Formula, Space group, System, expt., Functional, Remark, Result
Ba2CoAu, R3m, -, -, PBEsol+SOC, -, average DOS within approximately ±0.2 eV of the Fermi level 1.483 states/eV per atom; maximum local spin moment 1.198 Bohr magnetons; maximum absolute m_orb over all atomic sites 0.176 Bohr magnetons
ZrV6Mn2, C2/m, -, -, r²SCAN, -, average DOS within approximately ±0.2 eV of the Fermi level 1.017 states/eV per atom; arithmetic mean of the Voigt and Reuss shear moduli 45.77 GPa; E_Hill 127.1 GPa; ν_H 0.389; aggregate compressional wave velocity V_P 6.024 km s⁻¹; v_t (polycrystal) 2.569 km s⁻¹
La2TiZnAs2O2, P-4m2, uniaxial strain ε = -1.5% along [100], -, r²SCAN, -, average DOS within approximately ±0.2 eV of the Fermi level 0.487 states/eV per atom; energy relative to the unstrained structure 1.763 meV atom⁻¹; stress along the uniaxial loading direction (positive for tension) -2.015 GPa
Hf5C4O, Immm, -, -, r2SCAN+D3(BJ)-ATM, -, average DOS within approximately ±0.2 eV of the Fermi level 0.168 states/eV per atom
PrPd2In, Fm-3m, -, -, PBEsol+SOC, -, average DOS within approximately ±0.2 eV of the Fermi level 2.212 states/eV per atom; maximum local spin moment 1.828 Bohr magnetons; maximum absolute m_orb over all atomic sites 1.645 Bohr magnetons
CrCo2Ge, P4/mmm, +1.6% biaxial strain in the (110) plane, -, OFR2, -, average DOS within approximately ±0.2 eV of the Fermi level 0.424 states/eV per atom; Fermi-surface average of v_F 2.648 10⁵ m/s; spin polarization near the Fermi level 95.37 %; maximum local spin moment 2.203 Bohr magnetons
NbW2Mo4, C2/m, external pressure of 8 GPa, -, r²SCAN, -, average DOS within approximately ±0.2 eV of the Fermi level 0.447 states/eV per atom
NaAuTe2, C2/m, "+2% biaxial strain parallel to (001), zero out-of-plane strain", -, HSE, -, average DOS within approximately ±0.2 eV of the Fermi level 0.144 states/eV per atom
FeRh4In5, P4/mmm, -, -, r²SCAN, -, average DOS within approximately ±0.2 eV of the Fermi level 0.413 states/eV per atom; spin polarization near the Fermi level -17.77 %; maximum local spin moment 2.601 Bohr magnetons
Sc3ZrNi2, P4/mmm, in the unit cell of Sc3ZrPd2, -, SOGGA11, -, average DOS within approximately ±0.2 eV of the Fermi level 1.169 states/eV per atom
Ti2S3, R-3, uniaxial strain ε = +3% along [11-20], -, r²SCAN, -, average DOS within approximately ±0.2 eV of the Fermi level 0.619 states/eV per atom; energy relative to the unstrained structure 6.650 meV atom⁻¹; stress along the uniaxial loading direction (positive for tension) 3.888 GPa
YNi2P2, P4/nmm, in the unit cell of YIr2P2, -, HSE, -, average DOS within approximately ±0.2 eV of the Fermi level 0.272 states/eV per atom
Pt7Al, Fm-3m, +1% uniaxial strain along [111], -, LDA, "doubtful: the average over energy may be far from the value at the Fermi level itself, and can even change the other way", average DOS within approximately ±0.2 eV of the Fermi level 1.097 states/eV per atom
Cd4AgAl3, P4/mmm, -, -, HSEsol+SOC, -, average DOS within approximately ±0.2 eV of the Fermi level 0.298 states/eV per atom
Ta2WS2Se4, P3m1, -, -, HSEsol, -, average DOS within approximately ±0.2 eV of the Fermi level 0.350 states/eV per atom
Ru2CoNiSi4, Cmmm, (010) plane strained biaxially by +1.5%, -, r²SCAN, "doubtful: the average over energy may be far from the value at the Fermi level itself, and can even change the other way", average DOS within approximately ±0.2 eV of the Fermi level 0.615 states/eV per atom
AlB2-type TaB2, P6/mmm, "-1.5% uniaxial strain along [0001], other dimensions held", -, MVS, -, average DOS within approximately ±0.2 eV of the Fermi level 0.334 states/eV per atom; Fermi-surface average of v_F 8.698 10⁵ m/s
NpMn2, Fd-3m, -, "NpMn2 (Laves phase, Fd-3m): ordered moment 0.3 μB (polycrystal, for Np, 5 K, approximate, in applied field, neutron diffraction)", PBEsol+SOC, doubtful, average DOS within approximately ±0.2 eV of the Fermi level 2.199 states/eV per atom; maximum local spin moment 1.567 Bohr magnetons; maximum absolute m_orb over all atomic sites 0.896 Bohr magnetons
Y2Al3, Cmcm, in the unit cell of Y2Ga3, -, rMS-RPBEl, -, average DOS within approximately ±0.2 eV of the Fermi level 0.673 states/eV per atom
Ni7Sn, P-6m2, -3.6% biaxial strain in the (0001) plane, -, SCAN+rVV10, -, average DOS within approximately ±0.2 eV of the Fermi level 0.955 states/eV per atom; spin polarization near the Fermi level -58.65 %; maximum local spin moment 0.750 Bohr magnetons
AlNb4Mo5, P4/mmm, -, -, HSE, -, average DOS within approximately ±0.2 eV of the Fermi level 0.468 states/eV per atom
Nb3MoSi2, Fmm2, -, -, LDA, -, average DOS within approximately ±0.2 eV of the Fermi level 0.869 states/eV per atom
Ti2CuAl2, I4mm, "+2% biaxial strain parallel to (001), zero out-of-plane strain", -, WC, -, average DOS within approximately ±0.2 eV of the Fermi level 0.700 states/eV per atom
Ti4FeAu3, P4/mmm, "+1.5% biaxial strain in the (110) plane, other dimensions held", -, TM, -, average DOS within approximately ±0.2 eV of the Fermi level 1.148 states/eV per atom